Computed values

formula, case, method, remark, "RMS field spread σB of the whole In, Ga and H EPR hyperfine pattern about its center of gravity [mT]", "overall ESR hyperfine broadening from In, Ga and H nuclei (standard deviation σ, single dominant nucleus excluded) [mT]", spin participation ratio (as a fraction of a cell of about 170 atoms)
InGaZnO₄ (amorphous), "O vacancy (charge +1; the missing O was bonded to 1 In, 1 Ga and 1 Zn; nearest metals Ga at 1.9 Å, Zn at 2.3 Å, In at 2.5 Å, Zn at 3.2 Å and In at 3.4 Å)", r²SCAN, not checked against measurements; a learned potential made the glass; it may ionize in a larger cell; this form is never the stable one in HSE06, 87.6, 46.8, 0.046